DFT results

Re diffusion along the Σ7 (21-30)[0001] symmetric tilt grain boundary in hcp Ru was studied in PBEsol (remark: the same calculation in r2SCAN missed its lab check), where its energy of the substitutional Re above the most stable state of Re there equals 0.00 eV, its energy of the pair of substitutional Re and a vacancy on Ru sites above the most stable state of Re there equals 1.31 eV and its energy of the Re interstitial or interstitialcy above the most stable state of Re there equals 1.56 eV.